Computed values

CCl₂F₃I (Cmce, #64) by r2SCAN+D3(BJ) → orientationally averaged effective hole mass (harmonic average) 1.383 m_e
Sr2CoGe (R3m), +1% uniaxial strain along [0001] by PBEsol+SOC → mean atomic volume 30 A^3/atom
Rb₄HClBr₂ (P2/m, #10) by DFT (PBEsol) (remark: doubtful) → orientationally averaged effective hole mass (harmonic average) 4.029 m_e
InTe₂ (P3̄m1, #164), -0.5% biaxial strain in the (10-10) plane by r2SCAN+SOC → DOS within ~0.2 eV of EF 0.536 states/eV per atom, average Fermi velocity 7.076 10⁵ m/s
VSn (P6/mmm, #191), -2% biaxial strain in the (10-10) plane by SevenNet-l3i5 (machine-learned potential) → mean atomic volume 20 A^3/atom
InBi₄Se₇ (P3̄m1, #164), +2% biaxial strain in the (0001) plane by r2SCAN-L (remark: doubtful: the average over energy may be far from the value at the Fermi level itself, and can even change the other way) → DOS within ~0.4 eV of EF 0.247 states/eV per atom
Nb2Pd (Fmmm) by hybrid DFT (HSE06) → theoretical band gap Eg 0.0 eV
Pd₂Ge₃ (P6₃/mmc, #194) by MS0 → mean atomic volume 17 A^3/atom
TiIr₂Ge (Fm3̄m, #225) by DFT (r2SCAN) → mean atomic volume 15 A^3/atom
ZnCd₄S₄Se (P1, #1), -0.5% uniaxial strain along [010] by hybrid DFT (HSE06) → lattice constant a 5.861 Å, length of lattice vector b 7.104 Å, unit-cell edge length c 7.167 Å, ρ_calc 4.816 g/cm3, avg. NN distance rNN 2.463 Å, shortest S–neighbor distance in the first coordination shell 2.357 Å
TaCo₄Au (F4̄3m, #216), spins alternating (001) planes by HSEsol (remark: doubtful: it includes the strain energy of another functional's geometry) → energy difference ΔE relative to the calculation started from ferromagnetic (FM) order 294.9 meV per Co atom
MoCo (Pm3̄m, #221), on the lattice of TiCo by DFT (r2SCAN) → max. atomic spin moment ms 1.788 Bohr magnetons
CaIn₂GeO₆ (R3, #146), R3 order with 60% unlike pairs by MACE-MPA-0 (machine-learned potential) → vt (polycrystal) 3.169 km s⁻¹, θD from elastic constants 442.8 K
Ge₃Bi₂Te₆ (R3̄m, #166) by DFT (r2SCAN) → orientationally averaged effective hole mass (harmonic average) 0.112 m_e
CoAu₆Al (P4/mmm, #123) by DFT (PBEsol) (remark: not the ground state; doubtful) → ΔEf 0.0 eV per atom
Cd3Zn4S3Se4 (R3m) by DFT (PBEsol) → ΔEf -0.5 eV per atom
DyHO₂ (P2₁/m, #11) by MACE-MPA-0 (machine-learned potential) → mean atomic volume 11 A^3/atom
MgGa₂SnO₆ (P3̄m1, #164) by rev-vdW-DF2 → threshold energy for strong absorption (10 per micrometer) 3.947 eV, optical reflectivity at a wavelength of 589 nm 12.45 %, refractive index at a wavelength of 589 nm 2.063, extinction coefficient at 589 nm 0.207, refractive index at a wavelength of 193 nm 2.073, extinction coefficient at 193 nm 0.508
MnAl₂TiO₆ (R3, #146), +1% biaxial strain in the (0001) plane by r2SCAN+rVV10 (remark: not the ground state) → theoretical band gap Eg 1.6 eV
FePdS₂ (P6̄m2, #187), -3% uniaxial strain along [0001] by hybrid DFT (HSE06) → theoretical band gap Eg 0.0 eV
Ba₂PtNi₃ (R3̄m, #166), -1% uniaxial strain along [0001] by DFT (r2SCAN) → DOS within ~0.2 eV of EF 0.445 states/eV per atom, ΔE vs. the undeformed cell 0.405 meV atom⁻¹, uniaxial stress (+ tensile, − compressive) -0.754 GPa
ZrSnPtS₆ (P3m1, #156), +1% biaxial strain in the (0001) plane by HSE06+D3 → mean atomic volume 22 A^3/atom
BeRuSi (I4mm, #107) by mBJ → theoretical band gap Eg 0.0 eV
ErTiSi (P4/nmm, #129), +2.4% biaxial strain in the (110) plane by DFT (PBEsol) → lattice strain Δd/d0 of the (110) planes -1.113 %